Simulation summary

amorphous InGaZnO4 quenched at 3 K/ps, O atom (bonded to 3 Ga; 3.00 Å from the defect) at an O vacancy holding one H (charge +1; as H on metal; the missing O was bonded to 2 In, 1 Ga and 1 Zn; nearest metals In at 2.1 Å, Zn at 2.2 Å, Ga at 2.2 Å, In at 2.8 Å and Ga at 3.3 Å) by r2SCAN (remark: not checked against measurements; a learned potential made the glass; includes a lasting rearrangement of the glass; without the cell's charged background, about 0.2 eV higher per unit of positive charge; with the core hole its sign may differ) -> initial-state O 1s binding-energy shift (relative to its element's mean in the defect-free film) 0.41 eV, initial-state O 1s binding-energy shift (relative to the same atom without the defect) 0.28 eV